Calculated properties

When Au4CuSn3 (Pmm2) is calculated with optPBE-vdW, the average volume per atom is 22.5 Å³/atom.
We ran PBEsol on K2Ga2GeO6 (C2/m, monoclinic) (at 9 GPa) and found that its average volume per atom is 11.8 Å³/atom.
We ran PET-OMat-S (machine-learned potential) on CdSc2S4 (P-42m, tetragonal) and found that its average volume per atom is 27.2 Å³/atom.
We ran r²SCAN on RbMg4Sb3 (P4/mmm) (at 2 GPa) and found that its average volume per atom is 29.2 Å³/atom.
We ran PBEsol on Zr4V4Al3Ga (Amm2) and found that its average volume per atom is 17.1 Å³/atom.
We ran PBEsol on ordered Si0.5Ge0.5 (R-3m, rhombohedral) and found that its average volume per atom is 21.3 Å³/atom.
When LiTlBr2 (Cmcm, orthorhombic) is calculated with PBEsol, the average volume per atom is 28.6 Å³/atom.
We ran mBEEF on Na2AgCuTe2 (P-6m2) and found that its average volume per atom is 25.3 Å³/atom.